Compound & Space group & System & Functional & Remark & Result \\
\hline
CGaTi₂ MAX phase & - & Ge substitutional on C (GeC), 1 in 8 & HSE12 & - & electronic DOS in a window of about ±0.4 eV centered on the Fermi energy 0.256 states/eV per atom \\
Ba₂CuO₃ & Immm, No. 71 & (1 0 0) face, 9.4 Å film & GGA-PBEsol & - & calculated energy band gap 0.0 eV \\
Cl₆IrK₂Na & I4/m, No. 87 & neutral Na antisite on the K site (NaK), 30-atom cell & HSE06 & - & calculated largest gap near EF 3.246 eV; calculated E_gap (HOMO-LUMO) 3.246 eV \\
IrNaS₂ & P3̄m1, No. 164 & (101̄0) face, 12.6 Å film & GGA-PBEsol & - & electron affinity 4.2 eV \\
Ga₂SSeTe & Cm, No. 8 & (0 1 0) face, 3.9 Å film & HISS & - & calculated energy band gap 3.2 eV \\
CsH₆AsC₂Se₂ & C2/c, No. 15 & Bi substitutional on As (BiAs), 1 in 4 & optB88-vdW & - & calculated largest gap near EF 1.674 eV; calculated E_gap (HOMO-LUMO) 1.674 eV \\
CoP₂Ru & P2₁/m, No. 11 & - & MACE-MPA-0 (machine-learned potential) & - & volume 13 Å^3/atom \\
indium orthoniobate & C2/m, No. 12 & (0 0 1) face, 13.3 Å film & HISS & - & ionization potential 10.0 eV \\
Al₅Rh₄Ta & P4/mmm, No. 123 & Ge substitutional on Al (GeAl) (site 1 of 3), 1 in 20 & PBEsol+DMFT & - & largest paramagnetic-state d-shell local moment at long times 0.040 μB; max. instantaneous d moment 1.121 μB \\
CoNi₃Pt₄Si₈ & Pm, No. 6 & neutral missing Pt atom (VPt) (site 1 of 4), 32-atom cell & r2SCAN+rVV10 & - & electronic DOS in a window of about ±0.4 eV centered on the Fermi energy 0.252 states/eV per atom \\
I₂Rb & I4/mmm, No. 139 & - & GGA-PBEsol & - & second-order elastic constant C11 11.67 GPa; second-order elastic constant C12 4.97 GPa; second-order elastic constant C13 -0.20 GPa; second-order elastic constant C33 30.57 GPa; second-order elastic constant C44 -0.16 GPa \\
AgBaFTe & P4/nmm, No. 129 & Li substitutional on Ag (LiAg), 1 in 8 & r²SCAN & - & a-axis length 4.542 Å; cell length c 9.712 Å; average distance from the dopant site to its 8 nearest neighbors 3.045 Å; ΔV_atom/V_atom -0.101 % \\
Mo₁₅W & Cmmm, No. 65 & neutral interstitial H (Hᵢ), 32-atom cell, W-rich & optPBE-vdW & doubtful: it includes the strain energy of another functional's geometry & ΔEf 0.8 eV \\
Co₅Ni₄ & I4/mmm, No. 139 & Au substitutional on Co (AuCo) (next to 8 Co and 4 Ni), 1 in 15 & r²SCAN & - & electronic DOS in a window of about ±0.4 eV centered on the Fermi energy 0.907 states/eV per atom; spin polarization near the Fermi level -70.49 %; maximum site-projected spin moment 1.987 μB \\
MgZnS2 & Pnma & (010) surface, 5.5 Å film & HSE06 & - & calculated Eg^dir 3.066 eV \\
BiCs₂LaSe₄ & P2/m, No. 10 & - & LAK & - & volume 37 Å^3/atom \\
HgP₂ & Cm, No. 8 & (112̄0) face, 6.7 Å film & r²SCAN & - & surface energy per unit area 0.4 J m-2 \\
ClSSc & Pmmn, No. 59 & Sn substitutional on Sc (SnSc), 1 in 8 & HSE06+D3(BJ) & - & calculated largest gap near EF 1.165 eV; calculated E_gap (HOMO-LUMO) 0.465 eV; total spin moment ms of the cell 1 μB; maximum site-projected spin moment 0.303 μB \\
CaO₆Sr₅ & C2/m, No. 12 & (0 1 0) face, 16.1 Å film & HSE06 & - & electron affinity 1.0 eV \\
K₂LiNa₃Ni₂O₄ & C222, No. 21 & - & r²SCAN & - & volume 15 Å^3/atom \\
Al₃Cu₂Pt₃ & P4mm, No. 99 & neutral interstitial H (Hᵢ), 32-atom cell, from the pure elements & BEEF-vdW & doubtful: it includes the strain energy of another functional's geometry & ΔEf 0.8 eV \\
Nb₂PdS₆ & C2/m, No. 12 & neutral interstitial H (Hᵢ), 27-atom cell & mTASK & - & electronic DOS in a window of about ±0.4 eV centered on the Fermi energy 0.149 states/eV per atom \\
CuPd₉Pt₂ & P4/mmm, No. 123 & neutral interstitial N (Nᵢ), 48-atom cell, from the pure elements & r2SCAN+SOC & doubtful: it includes the strain energy of another functional's geometry & ΔEf 1.7 eV \\
CaIn₂Pd₄Sr & P6̄m2, No. 187 & neutral In antisite on the Ca site (InCa), 32-atom cell, from the pure elements & HSE06 & doubtful: it includes the strain energy of another functional's geometry & ΔEf 0.9 eV \\